First-principles data

When Ga3Ti12KC6O6 (P-62m, No. 189) is calculated with r²SCAN, the formation energy is -1.65 eV/atom.